Within DFT-LDA, Mg-doped polar orthorhombic HfO₂ (Pca2₁) with Mg on 6.25% of cation sites and charge-compensating vacancies on 3.12% of O sites (single-domain (111) epitaxial film at 0% in-plane biaxial strain, single Hf₃₀Mg₂O₆₂ SQS, 1 ∥ long axis, 3 ∥ polarization defined relative to the fluorite phase) (remark: not checked against measurements) is found to have an effective d33 of a film clamped by its substrate, along the film normal of -0.29 pm/V.

Al-doped polar orthorhombic ZrO₂ (Pca2₁) with Al on 6.25% of cation sites and charge-compensating vacancies on 1.56% of O sites (single-domain (001) epitaxial film at +1% in-plane biaxial strain, single Zr₃₀Al₂O₆₃ SQS, 1 ∥ long axis, 3 ∥ polarization defined relative to the fluorite phase) was studied in DFT-LDA (remark: not checked against measurements), where its effective d33 of a film clamped by its substrate, along the film normal equals -6.48 pm/V.

Within r²SCAN+rVV10, wurtzite AlN with Mg on 8.33% of the cation sites and Hf on 8.33% of the cation sites ((0001) film at -3% biaxial strain, one quasi-random Al40Mg4Hf4N48 cell, single domain) (remark: this method missed its lab check) is found to have an effective d33 of a film clamped by its substrate, along the film normal of 3.34 pm/V.

Within DFT (PBEsol), wurtzite-structure AlN with 33.3% of its cation sites occupied by Gd (single-domain (0001) epitaxial film, +1% biaxial strain, alloy modeled by one Al₃₂Gd₁₆N₄₈ SQS) (remark: the same calculation in r2SCAN+rVV10 missed its lab check) is found to have an effective d33 of a film clamped by its substrate, along the film normal of 10.21 pm/V.

Y-doped polar orthorhombic ZrO₂ (Pca2₁) with Y on 12.5% of cation sites and charge-compensating vacancies on 3.12% of O sites (single-domain (111) epitaxial film at 0% in-plane biaxial strain, single Zr₂₈Y₄O₆₂ SQS, 1 ∥ long axis, 3 ∥ polarization defined relative to the fluorite phase) was studied in DFT-LDA (remark: not checked against measurements; a more distorted form of the stress-free polar phase is lower), where its effective d33 of a film clamped by its substrate, along the film normal equals 0.86 pm/V.

Hf₀.₅Zr₀.₅O₂, polar orthorhombic phase (Pca21) (single-domain (011) epitaxial film at -2% in-plane biaxial strain, single Hf₁₆Zr₁₆O₆₄ SQS, 1 ∥ long axis, 3 ∥ polarization defined relative to the fluorite phase) was studied in r²SCAN+rVV10 (remark: not checked against measurements), where its effective d33 of a film clamped by its substrate, along the film normal equals -1.10 pm/V.

Within r²SCAN+rVV10, wurtzite-structure AlN containing 8.33 at.% magnesium and 8.33 at.% silicon relative to total cations (single-domain (0001) epitaxial film, -2% biaxial strain, alloy modeled by one Al₄₀Mg₄Si₄N₄₈ SQS) (remark: this method missed its lab check) is found to have an effective d33 of a film clamped by its substrate, along the film normal of 2.72 pm/V.

wurtzite-structure AlN containing 8.33 at.% calcium and 8.33 at.% hafnium relative to total cations (single-domain (0001) epitaxial film, +2% biaxial strain, alloy modeled by one Al₄₀Ca₄Hf₄N₄₈ SQS) was studied in DFT-LDA (remark: the same calculation in r2SCAN+rVV10 missed its lab check), where its effective d33 of a film clamped by its substrate, along the film normal equals 11.08 pm/V.

Ba-doped polar orthorhombic ZrO₂ (Pca2₁) with Ba on 6.25% of cation sites and charge-compensating vacancies on 3.12% of O sites (single-domain (001) epitaxial film at 0% in-plane biaxial strain, single Zr₃₀Ba₂O₆₂ SQS, 1 ∥ long axis, 3 ∥ polarization defined relative to the fluorite phase) was studied in DFT-LDA (remark: not checked against measurements), where its effective d33 of a film clamped by its substrate, along the film normal equals -6.18 pm/V.

Ca-doped polar orthorhombic HfO₂ (Pca2₁) with Ca on 3.12% of cation sites and charge-compensating vacancies on 1.56% of O sites (single-domain (001) epitaxial film at +3% in-plane biaxial strain, single Hf₃₁CaO₆₃ SQS, 1 ∥ long axis, 3 ∥ polarization defined relative to the fluorite phase) was studied in DFT-LDA (remark: not checked against measurements), where its effective d33 of a film clamped by its substrate, along the film normal equals -6.92 pm/V.

wurtzite-structure AlN with 8.33% of its cation sites occupied by Sc (single-domain (0001) epitaxial film, -1% biaxial strain, alloy modeled by one Al₄₄Sc₄N₄₈ SQS) was studied in DFT (r2SCAN) (remark: not checked against measurements), where its effective d33 of a film clamped by its substrate, along the film normal equals 4.11 pm/V.

Within DFT (PBEsol), Al-doped polar orthorhombic HfO₂ (Pca2₁) with Al on 12.5% of cation sites and charge-compensating vacancies on 3.12% of O sites (single-domain (001) epitaxial film at 0% in-plane biaxial strain, single Hf₂₈Al₄O₆₂ SQS, 1 ∥ long axis, 3 ∥ polarization defined relative to the fluorite phase) (remark: not checked against measurements; a more distorted form of the stress-free polar phase is lower) is found to have an effective d33 of a film clamped by its substrate, along the film normal of -7.05 pm/V.

Within DFT (r2SCAN), Be-doped polar orthorhombic ZrO₂ (Pca2₁) with Be on 3.12% of cation sites and charge-compensating vacancies on 1.56% of O sites (single-domain (111) epitaxial film at 0% in-plane biaxial strain, single Zr₃₁BeO₆₃ SQS, 1 ∥ long axis, 3 ∥ polarization defined relative to the fluorite phase) (remark: not checked against measurements; functionals disagree widely) is found to have an effective d33 of a film clamped by its substrate, along the film normal of -1.73 pm/V.

Within DFT (r2SCAN), wurtzite-structure AlN containing 8.33 at.% zinc and 8.33 at.% titanium relative to total cations (single-domain (0001) epitaxial film, 0% biaxial strain, alloy modeled by one Al₄₀Zn₄Ti₄N₄₈ SQS) (remark: the same calculation in r2SCAN+rVV10 missed its lab check) is found to have an effective d33 of a film clamped by its substrate, along the film normal of 5.06 pm/V.

Within DFT-LDA, wurtzite-structure Al₀.₆₇Sc₀.₃₃N with 16.7% of its cation sites occupied by Ga (single-domain (0001) epitaxial film, -2% biaxial strain, alloy modeled by one Al₂₄Sc₁₆Ga₈N₄₈ SQS) (remark: the same calculation in r2SCAN+rVV10 missed its lab check) is found to have an effective d33 of a film clamped by its substrate, along the film normal of 6.94 pm/V.

Within DFT-LDA, polar orthorhombic (Pca21) ZrO2 with Mg on 3.12% of the cation sites and compensating vacancies on 1.56% of the O sites ((111) film at -3% biaxial strain, one quasi-random Zr31MgO63 cell, single domain, axis 1 the long one and 3 along the polarization as counted from fluorite) (remark: not checked against measurements) is found to have an effective d33 of a film clamped by its substrate, along the film normal of -4.90 pm/V.

wurtzite-structure Al₀.₇₅Sc₀.₂₅N with 8.33% of its cation sites occupied by Ga (single-domain (0001) epitaxial film, -1% biaxial strain, alloy modeled by one Al₃₂Sc₁₂Ga₄N₄₈ SQS) was studied in DFT (PBEsol) (remark: the same calculation in r2SCAN+rVV10 missed its lab check), where its effective d33 of a film clamped by its substrate, along the film normal equals 7.32 pm/V.

Gd-doped polar orthorhombic ZrO₂ (Pca2₁) with Gd on 6.25% of cation sites and charge-compensating vacancies on 1.56% of O sites (single-domain (001) epitaxial film at +1% in-plane biaxial strain, single Zr₃₀Gd₂O₆₃ SQS, 1 ∥ long axis, 3 ∥ polarization defined relative to the fluorite phase) was studied in DFT (PBEsol) (remark: not checked against measurements), where its effective d33 of a film clamped by its substrate, along the film normal equals -4.30 pm/V.

wurtzite-structure AlN with 8.33% of its cation sites occupied by Lu (single-domain (0001) epitaxial film, -3% biaxial strain, alloy modeled by one Al₄₄Lu₄N₄₈ SQS) was studied in DFT (r2SCAN) (remark: the same calculation in r2SCAN+rVV10 missed its lab check), where its effective d33 of a film clamped by its substrate, along the film normal equals 2.54 pm/V.

wurtzite-structure AlN with 16.7% of its cation sites occupied by In (single-domain (0001) epitaxial film, +2% biaxial strain, alloy modeled by one Al₄₀In₈N₄₈ SQS) was studied in DFT-LDA (remark: the same calculation in r2SCAN+rVV10 missed its lab check), where its effective d33 of a film clamped by its substrate, along the film normal equals 6.07 pm/V.

In-doped polar orthorhombic HfO₂ (Pca2₁) with In on 6.25% of cation sites and charge-compensating vacancies on 1.56% of O sites (single-domain (111) epitaxial film at 0% in-plane biaxial strain, single Hf₃₀In₂O₆₃ SQS, 1 ∥ long axis, 3 ∥ polarization defined relative to the fluorite phase) was studied in r²SCAN+rVV10 (remark: not checked against measurements), where its effective d33 of a film clamped by its substrate, along the film normal equals -1.64 pm/V.

Within r²SCAN+rVV10, wurtzite-structure GaN with 16.7% of its cation sites occupied by B (single-domain (0001) epitaxial film, +2% biaxial strain, alloy modeled by one Ga₄₀B₈N₄₈ SQS) (remark: this method missed its lab check) is found to have an effective d33 of a film clamped by its substrate, along the film normal of 2.33 pm/V.

wurtzite AlN with Zn on 16.7% of the cation sites and Zr on 16.7% of the cation sites ((0001) film at +3% biaxial strain, one quasi-random Al32Zn8Zr8N48 cell, single domain) was studied in DFT (PBEsol) (remark: the same calculation in r2SCAN+rVV10 missed its lab check), where its effective d33 of a film clamped by its substrate, along the film normal equals 17.14 pm/V.

Within DFT-LDA, wurtzite-structure GaN with 16.7% of its cation sites occupied by Lu (single-domain (0001) epitaxial film, -3% biaxial strain, alloy modeled by one Ga₄₀Lu₈N₄₈ SQS) (remark: the same calculation in r2SCAN+rVV10 missed its lab check) is found to have an effective d33 of a film clamped by its substrate, along the film normal of 1.64 pm/V.